First-principles data

4H-silicon carbide (P6$_{3}$mc), Ti$_{\mathrm{Si}}$–V$_{\mathrm{C}}$ complex, ground-state configuration in each charge state by r2SCAN (remark: the spin is unsure; not checked against measurements) → lowest eigenvalue of the elastic dipole tensor in charge state 0 (positive for lattice expansion) -7.7 eV, P$_{2}$ (q = 0), elastic dipole tensor eigenvalue with P$_{1}$ ≤ P$_{2}$ ≤ P$_{3}$ (positive for expansion) -1.8 eV, largest eigenvalue of the defect force-dipole tensor at charge 0 (positive when the defect expands the lattice) 12.1 eV
HfSiO4 (I41/amd), vacancy of Si, charge +2, spin 2, about Cs symmetry, nucleus: O with 1 O at 1.32 Å and 2 Hf at 2.27 to 2.81 Å, 5.44 Å from the atom with the most spin by HSE06 (remark: a lower, rearranged state exists; the state is in doubt) → smallest-magnitude principal value of the ¹⁷O hyperfine tensor 2.18 MHz, principal component of A(¹⁷O) with the second-largest magnitude 7.56 MHz, principal component of A(¹⁷O) with the largest absolute value -54.1 MHz, core contribution to the ¹⁷O Fermi contact term 17.8 MHz
wurtzite gallium nitride, B$_{\mathrm{Ga}}$–F$_{\mathrm{i}}$ complex, charge 0, spin 1/2, about Cs symmetry, nucleus: F with 1 B at 1.38 Å, part of the defect, 2.0 Å from the atom with the most spin by r2SCAN on HSE06 geometries → atomic spin population (Voronoi partitioning) 0.061 electrons
gaseous Mo(SiCl2I)I3 by PBE0-D3(BJ)//ωB97X-D3(BJ) (remark: the singlet is spin-contaminated, so the true gap may be twice this) → S–T gap (E$_{singlet}$ − E$_{triplet}$) 33.4 kJ mol⁻¹
amorphous SiO2 with 4.1 OH per nm², surface O atom (bonded to Si, and to Si of the adsorbate; 0.4 Å below the adsorbate-free surface's top heavy atom) beside the adsorbed product of the step O-H* + SiHMe(OEt)2 → O-SiHMe(OEt)* + EtOH, coverage 0.69 per nm² by PBEsol ΔSCF on r2SCAN+rVV10 geometries (remark: its lab check passed, but had no case like this; one small patch, and a learned potential made the glass; the surface is metastable, as it has a lower form; the product may have lower forms) → binding energy E$_{b}$ of the oxygen 1s level with respect to the vacuum level of the surface without adsorbates (calibrated to one measured line) 537.92 eV, O 1s core-level shift with respect to the substrate line -0.24 eV
orthorhombic platinum silicide (PtSi) (Pnma), free-standing [001] NW (diameter 0.95 nm), 28 atoms per unit cell, composition Pt$_{14}$Si$_{14}$, T = 300 K, transport along the wire axis by RPBE on rescaled r2SCAN geometries (remark: not checked against measurements; partly reconstructed from the ideal cut) → ballistic quantum conductance at ΔE$_{F}$ = -0.2 eV 1.80 G₀, ballistic quantum conductance at ΔE$_{F}$ = -0.1 eV 1.26 G₀, ballistic quantum conductance at ΔE$_{F}$ = +0.1 eV 2.71 G₀, ballistic quantum conductance at ΔE$_{F}$ = +0.2 eV 1.82 G₀
an O vacancy in amorphous In-Sn oxide (In:Sn = 1:1), mean over 3 sites with 1 In + 2 Sn around the O site by HSE06 (remark: a learned potential made the glass; not checked against measurements; the RPA puts such levels lower in energy; some of its traps are shallow in r2SCAN, and may ionise in a larger cell) → transition level ε(+2/0) measured down from the CBM -0.58 eV, E$_{C}$ − ε(+2/0) after any downhill hop in each charge state -0.58 eV, trap depth of ε(+2/0) below the CBM, no hop between the two charge states -0.32 eV
(001)-oriented polar orthorhombic Hf$_{0.5}$Zr$_{0.5}$O$_{2}$ (space group Pca2_1) between short-circuited (110)-oriented tungsten electrodes, 8 cation planes thick, ordered alloy, bcc W strained to fit the film, abrupt single-domain model, polarization counted from cubic fluorite, with 1/2 H added for each outermost cation at its top interface, at the bottom electrode by RPBE on r2SCAN+rVV10 geometries (remark: the same calculation in r2SCAN+rVV10 missed its lab check; includes any change in the interface's bonding) → electron barrier change ΔΦ$_{n}$ upon polarization switching (away from the electrode minus toward it) -0.47 eV
reaction Sc(Me-amd)3* → Sc(CH3NC(CH3)NCH2)(Me-amd)2* + H* on Al/Sc-terminated Al3Sc(111) precovered with 2.5 CH3CH(CH2)CH3 per nm², 2.03 nm² cell, Me-amd: N,N'-dimethylacetamidinate by harmonic transition-state theory on optB88-vdW//rev-vdW-DF2 (remark: the same calculation in rev-vdW-DF2 missed its lab check on clean surfaces' barriers; may be too fast, as any rise to the separated fragments isn't counted) → log10(k$_{f}$/s⁻¹) at 200 °C 4.8, log10(k$_{f}$/s⁻¹) at 300 °C 6.3, log10(k$_{f}$/s⁻¹) at 400 °C 7.4, log₁₀ of the reaction probability per gas-surface collision at 300 °C, without blocking by the layer 0.0
TaC(100)-supported Ni_6 cluster (bare support), most stable three-dimensional or standing geometry by r2SCAN+rVV10 (remark: the heaped form may be barely stable, or a saddle) → shortest Ni-Ni bond length in the cluster 2.31 Å, shortest distance to a surface C atom 1.84 Å, net atomic charge summed over the cluster, Bader method -0.57 e, Hirshfeld net spin population N↑ − N↓ of the cluster 1.7 μB, binding energy of the cluster to the surface, relative to the free cluster in the same frozen geometry (positive if bound) 13.32 eV
tetragonal iridium oxide (IrO$_{2}$) (P4$_{2}$/mnm), point defect In$_{\mathrm{O}}$, element-rich limits at μ$_{i}$ = μ$_{i}$(pure element) or where a vacancy formation energy reaches zero, other compounds neglected by optB86b-vdW on r2SCAN geometries (remark: not checked against measurements) → In impurity formation energy in the Ir-rich limit, referenced to bulk In 4.77 eV, In impurity formation energy in the O-rich limit, referenced to bulk In 6.19 eV
baddeleyite-type hafnia, Zr$_{\mathrm{Hf}}$–V$_{\mathrm{O}}$ complex, charge +1, spin 1/2, on the O site with 3 Hf at a mean 2.08 Å, about C1 symmetry, nucleus: Hf with 7 O at 2.05 to 2.25 Å, 3.4 Å from the atom with the most spin by PBEsol on HSE06 geometries → atomic spin population (Voronoi partitioning) 0.005 electrons